Compound & System & Functional & Remark & Result \\
\hline
H2O adsorbed on the bare (0001) facet of Ti & coverage 0.84 × 10¹⁴ cm⁻², molecular state & vdW-DF2 & at best metastable, as a reacted form is lower in r2SCAN+rVV10 & shortest bond length between an O atom of the adsorbate and an Ti atom of the surface 2.21 Å \\
tBuCOOH adsorbed on bare TiN(100) & coverage 0.86 × 10¹⁴ cm⁻², molecular state & r2SCAN+rVV10 & at best metastable, as a reacted form is lower in r2SCAN+rVV10 & shortest bond length between an O atom of the adsorbate and an Ti atom of the surface 1.98 Å; shortest bond length between an C atom of the adsorbate and an N atom of the surface 1.48 Å; largest change in C–O bond distance upon adsorption 0.199 Å; largest adsorption-induced change in C-C bond length 0.033 Å; largest change in C–H bond distance upon adsorption 0.010 Å \\
H2O on the bare (001) surface of TiSi2 in the C54 structure & coverage 0.64 × 10¹⁴ cm⁻², molecular state & rev-vdW-DF2 & the thin slab distorts; the surface is metastable, as it has a lower form & shortest bond length between an O atom of the adsorbate and an Ti atom of the surface 2.22 Å \\
atomic O adsorbed on bare tetragonal SrTiO3(001), TiO2-ended & adsorbate density 0.83 nm^-2 & r2SCAN+rVV10 & the real surface's reconstruction is left out & shortest bond length between an O atom of the adsorbate and an Ti atom of the surface 1.89 Å; shortest O–O adsorbate–surface bond 1.45 Å \\
iPrOH adsorbed on hydroxylated anatase TiO2(001), with 4.7 terminal OH per nm² & coverage 0.78 × 10¹⁴ cm⁻², molecular state & r2SCAN+rVV10 & the real surface's reconstruction is left out & shortest bond length between an O atom of the adsorbate and an Ti atom of the surface 2.16 Å; largest change in C–O bond distance upon adsorption 0.038 Å \\
atomic O adsorbed on bare TiC(100) & coverage 0.82 per nm² & r2SCAN+rVV10 & - & shortest bond length between an O atom of the adsorbate and an Ti atom of the surface 2.10 Å; shortest bond length between an O atom of the adsorbate and an C atom of the surface 1.35 Å \\